| crystal | space group | system | functional | remark | result | expt. |
|---|---|---|---|---|---|---|
| Hf3CN2 | P2/m | +3% biaxial strain in the (100) plane, other dimensions held | r²SCAN | - | density of states within about 0.4 eV of the Fermi level 0.260 states/eV per atom; energy relative to the unstrained cell 41.23 meV/atom; mean in-plane stress, positive in tension 17.62 GPa | - |
| PtNi2GeSi2 | Pm | - | vdW-DF-cx | - | density of states within about 0.4 eV of the Fermi level 0.294 states/eV per atom | - |
| TaWCN | P3m1 | - | PBEsol | - | density of states within about 0.4 eV of the Fermi level 0.280 states/eV per atom | - |
| Sr2HfFeO6 | Fm-3m | no spin | revPBE | doubtful | density of states within about 0.4 eV of the Fermi level 0.630 states/eV per atom | - |
| Ta3W2Cr3N4 | P4mm | +2.4% biaxial strain in the (001) plane | PBE | - | density of states within about 0.4 eV of the Fermi level 0.430 states/eV per atom; energy relative to the unstrained cell 26.84 meV/atom; mean in-plane stress, positive in tension 15.12 GPa | - |
| ordered PtS0.5Se1.5 | C2/m | - | r²SCAN+rVV10 | - | density of states within about 0.4 eV of the Fermi level 0.177 states/eV per atom | - |
| TaPt2Si3 | Pmc21 | - | r²SCAN | - | density of states within about 0.4 eV of the Fermi level 0.281 states/eV per atom | - |
| Nb2WMoS8 | Pmm2 | +2% biaxial strain in the (010) plane | r²SCAN+D3(BJ) | - | density of states within about 0.4 eV of the Fermi level 0.386 states/eV per atom; energy relative to the unstrained cell 12.62 meV/atom; mean in-plane stress, positive in tension 5.136 GPa | - |
| Ti3CuAl2 | P2/m | - | PBEsol | - | density of states within about 0.4 eV of the Fermi level 0.953 states/eV per atom | - |
| ZrTiSi2 | Pm | - | PBEsol | - | density of states within about 0.4 eV of the Fermi level 0.367 states/eV per atom | - |
| Fe3SeTe2 | P4mm | +3% uniaxial strain along [100] | LDA | - | density of states within about 0.4 eV of the Fermi level 0.859 states/eV per atom; spin polarisation near the Fermi level -4.40 %; largest spin moment on one atom 2.094 μB | - |
| HfTi3AlN3 | P-6m2 | +2% uniaxial strain along [11-20], other dimensions held | rSCAN | - | density of states within about 0.4 eV of the Fermi level 0.290 states/eV per atom | - |
| TiVCo2Si2 | Pmn21 | +1.5% biaxial strain in the (001) plane, other dimensions held | PBE | - | density of states within about 0.4 eV of the Fermi level 0.836 states/eV per atom; energy relative to the unstrained cell 7.549 meV/atom; mean in-plane stress, positive in tension 6.142 GPa | - |
| CuNiSe2 | P3m1 | +2% biaxial strain in the (0001) plane | LDA | - | density of states within about 0.4 eV of the Fermi level 0.606 states/eV per atom | - |
| Ti2PtNiSi2 | Pmn21 | +0.75% biaxial strain in the (010) plane | BLYP | - | density of states within about 0.4 eV of the Fermi level 0.580 states/eV per atom; energy relative to the unstrained cell 1.535 meV/atom; mean in-plane stress, positive in tension 2.147 GPa | - |
| Ta3MoO8 | Immm | at 20 GPa | AM05 | - | density of states within about 0.4 eV of the Fermi level 0.421 states/eV per atom; spin polarisation near the Fermi level -1.95 %; largest spin moment on one atom 0.370 μB | - |
| Co2Ni2Si7Ge | Fmm2 | - | PBE | - | density of states within about 0.4 eV of the Fermi level 0.217 states/eV per atom | - |
| HfNbN2 | Imma | at 2.5 GPa | PBEsol | - | density of states within about 0.4 eV of the Fermi level 0.363 states/eV per atom | - |
| Ta5W2C7 | R-3m | - | r²SCAN | - | density of states within about 0.4 eV of the Fermi level 0.344 states/eV per atom | - |
| FeSn2 | Fmmm | - | PBE | - | density of states within about 0.4 eV of the Fermi level 0.551 states/eV per atom; largest spin moment on one atom 1.866 μB | FeSn2 (tetragonal, I4/mcm): ordered moment = 1.6 μB (for Fe, neutron diffraction) |
| Ta3Mo3C4 | P3m1 | +1.6% biaxial strain in the (0001) plane | RPBE | - | density of states within about 0.4 eV of the Fermi level 0.481 states/eV per atom | - |
| W3ReTe8 | P-6m2 | at 4.5 GPa | optB88-vdW | doubtful | density of states within about 0.4 eV of the Fermi level 0.287 states/eV per atom | - |
| Bi2Te | P-3m1 | +1.5% biaxial strain in the (0001) plane, other dimensions held | PBE+D3 | doubtful | density of states within about 0.4 eV of the Fermi level 0.568 states/eV per atom | - |
| Ta2NbMoSe8 | P3m1 | - | r²SCAN | doubtful | density of states within about 0.4 eV of the Fermi level 0.496 states/eV per atom | - |
| MnPd | C2/m | - | SCAN | - | density of states within about 0.4 eV of the Fermi level 0.524 states/eV per atom; largest spin moment on one atom 3.951 μB | MnPd (CuAuI type, P4/mmm): ordered moment = 4.4 μB (for Mn, 298 K, neutron diffraction) |
| Bi2Se | P-3m1 | +2.4% uniaxial strain along [11-20] | PBE+D3 | doubtful | density of states within about 0.4 eV of the Fermi level 0.517 states/eV per atom; energy relative to the unstrained cell 2.572 meV/atom | - |
| Sn2SiGe3 | Cm | +0.5% uniaxial strain along [010] | MS2 | - | density of states within about 0.4 eV of the Fermi level 0.085 states/eV per atom | - |
| NbNi9In2 | P4/mmm | on the lattice of NbNi9Al2 | rSCAN | doubtful | density of states within about 0.4 eV of the Fermi level 0.465 states/eV per atom | - |
| TiNbAlC | P-3m1 | P-3m1 order with 17% unlike pairs | LAK | - | density of states within about 0.4 eV of the Fermi level 0.328 states/eV per atom | - |
| Pt2Mo2SeTe7 | Pm | - | r²SCAN+rVV10 | - | density of states within about 0.4 eV of the Fermi level 0.368 states/eV per atom | - |
| MgCd2CoO4 | Cm | -4.5% uniaxial strain along [001] | PBEsol | - | density of states within about 0.4 eV of the Fermi level 0.329 states/eV per atom; largest spin moment on one atom 2.207 μB; energy relative to the unstrained cell 6.296 meV/atom; uniaxial stress, positive in tension -2.759 GPa | - |
| Ca3TiCP2 | P-6m2 | - | PBE | - | density of states within about 0.4 eV of the Fermi level 0.620 states/eV per atom; largest spin moment on one atom 0.510 μB | - |